DFT results

the gas-phase dissociation AlCl3(NHMe2)⁺ (in loosely held pieces) → AlCl2(NHMe2)⁺ + Cl by ωB97M-V//ωB97X-D3(BJ) (remark: not checked against measurements) => reaction energy for dissociation at 0 K 1.60 eV
monoclinic ZrO2 [P21/c], C on O's site next to Cl on O's site, charge -1, on the O site with 4 Zr at 2.15 to 2.27 Å and the O site with 3 Zr at 2.05 to 2.16 Å, atom: C with 4 Zr at 2.14 to 2.19 Å and 2 O at 2.72 to 2.76 Å, part of the defect by HSE06 ΔSCF on r2SCAN geometries (remark: such values missed their lab check) => C 1s binding energy minus that of interstitial carbon in charge state +4 -12.01 eV
substitutional C on an O site with added F near the amorphous Al2O3/amorphous InGaZnO4 interface, 1.2 Å into the amorphous InGaZnO4 from interface 1 by DFT (r2SCAN) (remark: one site in one model; includes a wider rearrangement of the stack; a nearby site is lower; a lower state of another sort isn't counted; not checked against measurements) => detachment energy of fluorine as a free atom, with the charge state staying at +3 5.52 eV, binding energy of F relative to a free F atom (positive if bound), Fermi level at the VBM of amorphous InGaZnO4 2.35 eV, binding energy of F relative to a free F atom (positive if bound), Fermi level at midgap of amorphous InGaZnO4 3.11 eV, detachment energy of fluorine as a free atom when the Fermi level lies at the conduction band edge of amorphous InGaZnO4 3.86 eV
substitutional Ge on an Zn site with added H near the amorphous Al2O3/amorphous InGaZn4O7 interface, 2.3 Å into the amorphous InGaZn4O7 from interface 1 by hybrid DFT (HSE06) (remark: one site in one model) => net magnetic moment (spin only) in charge state +1 0.00 μB
clean (110) surface of RuAl, reacted NF3 (split into N (on Al and Ru) and 3 × F (on Al and Ru)), coverage 1.00 per nm² by r2SCAN on r2SCAN+rVV10 geometries (remark: other products may be lower) => work function with the adsorbate present 5.31 eV
SiH2I2 on an AlN(0001) slab with NH2 on three out of four top Al atoms and NH3 on the others, coverage 1.00 per nm², intact by rev-vdW-DF2//r2SCAN+rVV10 (remark: not checked against measurements; the slab has an unscreened polarization field) => adsorption energy, defined as E(adsorbate/surface) − E(surface) − E(free adsorbate) -0.38 eV
zinc-blende GaP [F-43m], As on Ga's site, neutral, 1e20 defects/cm³ by HSE06 (partly with r2SCAN force constants) + T-matrix and Boltzmann transport (remark: the same calculation in r2SCAN missed its lab check; from a small supercell, whose images affect the defect strongly; the force constants are rough) => average phonon-defect scattering rate at 0.5 THz due to force-constant changes only 0.30 ns⁻¹, average phonon-defect scattering rate at 1 THz due to force-constant changes only 7.5 ns⁻¹, average phonon-defect scattering rate at 1.5 THz due to force-constant changes only 110 ns⁻¹, average phonon-defect scattering rate at 2 THz due to force-constant changes only 300 ns⁻¹, average phonon-defect scattering rate at 3 THz due to force-constant changes only 74 ns⁻¹
ionization equilibrium [InCl2(H2O)4]⁺ ⇌ H⁺ + [InCl2(OH)(H2O)3] in aqueous media by ωB97M-V/SMD//B3LYP-D4 with 12 explicit outer waters plus a DLPNO-CCSD(T) correction found without them (remark: the same calculation in ωB97M-V/SMD missed its lab check; the method's mean absolute error on like measurements is 1.9 log units) => ionisation constant pKa at 25 °C 7.7
gas-phase dissociative ionization e⁻ + InMe2(OMe) → InMe2⁺ + OCH3 + 2 e⁻ by CCSD(T)//ωB97X-D3(BJ) (remark: not checked against measurements) => reaction threshold energy from thermochemistry at 0 K 9.34 eV
bare Cu(111) surface, reaction [C11H19O2]* + Hf(NMe2)4 → NMe2* + [C11H19O2]Hf(NMe2)3* (Hf(NMe2)4 = tetrakis(dimethylamido)hafnium) at a full inhibitor layer of 2,2,6,6-tetramethyl-3,5-heptanedione (enol) (bound by Hthd → C11H19O2* + ½ H2; 1.3 per nm²), 1.48 nm² cell by rev-vdW-DF2//r2SCAN+rVV10 (remark: not checked against measurements; a product has no bond to the surface, and might desorb) => energy change of reaction from isolated reactants to adsorbed products -1.92 eV
Si-O bond breaking by NH2O⁻(aq) in SiO2 modeled as a Si(OH)2F-OSiH3 cluster, 3 further explicit waters, etchant at 1 mol/L, associative path by ωB97M-V/C-PCM//B3LYP-D4 (remark: this method missed its lab check) => G_rel of the reactant complex (RC) at 25 °C, with the infinitely separated reactants set to zero -50.4 kJ/mol, ΔG_TS1 relative to the sum of the isolated reactants (Si–O bond making, T = 25 °C) -8.7 kJ/mol, relative Gibbs energy of the intermediate adduct (25 °C, separated reactants taken as zero) -39.7 kJ/mol, Gibbs free energy change ΔG on going from the separated reactants to the second TS (Si–O scission) at 25 °C 12.5 kJ/mol, Gibbs free energy of the product complex relative to the separated reactants at 25 °C -26.1 kJ/mol
amorphous SiO2 with 4.1 OH/nm², reaction [C4H7O2]* + Ru(tmm)(CO)3 → [C4H7O2]Ru(tmm)(CO)2* + CO (Ru(tmm)(CO)3 = tricarbonyl(trimethylenemethane)ruthenium) at a full inhibitor layer of butanoic acid (bound by nPrCOOH + OH* → C4H7O2* + H2O; 3.4 per nm²), less one molecule per cell,, 1.45 nm² cell by optB88-vdW//r2SCAN+rVV10 (remark: not checked against measurements; an unconfirmed saddle; one patch of a glass that a learned potential made; the slab has a lower form) => energy of the transition state with respect to the separated reactants 0.85 eV, Ea from the adsorbed state 1.65 eV